DFT results

Formula; Symmetry; Method; Result
tetragonal germanium monoarsenide; -; r2SCAN meta-GGA; "elastic tensor component C11 193 GPa; elastic tensor component C12 42.1 GPa; elastic tensor component C13 17.5 GPa; elastic tensor component C33 128 GPa; elastic tensor component C44 20.3 GPa; elastic tensor component C66 66.3 GPa"
BaCa2Au6; Immm; r2SCAN meta-GGA; "colour parameter L* 76; CIELAB red-green coordinate a* -1; CIE b* 3; CIELAB chroma 4"